Computed values

SevenNet-l3i5 (machine-learned potential) gives neutral V_Si (site 7 of 9) in GeSi₃ (P3m1, no. 156) (48-atom cell, Si-rich) an E_f of 2.26 eV.